Calculated properties

Crystal; Space group; Case; Method; Remark; net magnetization [Bohr magnetons per atom]; measured
intermetallic VIn4; Im-3m; -; BEEF-vdW; -; 0.2; -
intermetallic CoPd; P-3m1; (10-10) slab, 6.8 Å film; HSE06; -; 1.2; -
intermetallic UPdIn; P-62m; -; LDA; -; 0.7; saturation moment per atom 0.1 μB (ZrNiAl type, single crystal, square-up +-++- structure below 8.5 K, neutron diffraction)
wolframite-type ferric vanadate; P2/c; (001) slab, 9.5 Å film; HISS; not the ground state; 0.8; -
hafnium manganese arsenide HfMn4As2; P42/mnm; (100) slab, 10.4 Å film; rev-vdW-DF2; doubtful; 0.4; -
K2MoOF5; I4mm; -; RS-DDH; -; 0.1; -
cesium chromium telluride CsCrTe2; R-3m; (11-20) slab, 8.3 Å film; HSE06; -; 0.8; -
MnS2 (manganese disulfide); R-3m; ultrathin sheet, 1 layer; LDA; -; 0.9; -
intermetallic Rh4NiZn; C2/m; (010) slab, 3.9 Å film; PBEsol; -; 0.2; -
double perovskite LiLa2ReO6; -; (010) slab, 8.5 Å film; r²SCAN; -; 0.2; -
chromium nickel phosphide CrNiP; Pnma; (001) slab, 10.0 Å film; HSE06; not the ground state; 1.0; -
intermetallic Mn4Ni3Pd; I4/mmm; -; PBEsol; -; 2.2; -
intermetallic Co4Pt5Zn; P4/mmm; (110) slab, 7.6 Å film; PBEsol; -; 0.9; -
nickel silicide Ni5Si; Cmmm; (010) slab, 5.1 Å film; PBEsol; -; 0.2; -
cesium rubidium iron fluoride Cs2RbFeF6; Fm-3m; (110) slab, 13.0 Å film; LDA; -; 0.5; -
copper iron aluminum oxide Cu2FeAlO4; P-3m1; -; PBEsol; -; 0.1; -